RbPbVO4 (P21/m) by r²SCAN shifted to the HSE06 gap -> static refractive index n(0) 1.90, optical permittivity ε_opt 3.60, refractive index at a wavelength of 589 nm 1.95, Δn(λ → ∞) 0.078, birefringence at a wavelength of 589 nm 0.091, Abbe number 25
potassium rhenium chloride K₃ReCl₇ (Cm) by r²SCAN+rVV10 shifted to the HSE06 gap -> energy at which direct absorption first reaches 1 per micrometre 3.13 eV, calculated absorption threshold measured from the band-gap energy 0.01 eV, energy at which direct absorption first reaches 10 per micrometre 4.07 eV, 589 nm absorption coefficient due to k-conserving transitions 0.00 per μm, ideal solar conversion efficiency of a 0.5 micron thick PV cell without phonon-assisted absorption 1.9 %